First-principles data

| Formula | Symmetry | Case | Functional | Remark | Density of electronic states g(E) within roughly 0.4 eV on either side of the Fermi level [states/eV per atom] |
|---|---|---|---|---|---|
| Ti2MoCN2 | P-6m2 | - | PBEsol | - | 0.567 |
| Mg6GaSb | Pmm2 | Mg_Sb^0 defect, 32-atom cell | r2SCAN | - | 0.419 |
| TiNbH4 | R-3m | Zr_Ti defect, 1 in 4 | optB88-vdW | - | 0.398 |
| CaMgHf2P4 | P4/mmm | - | AM05 | doubtful | 0.256 |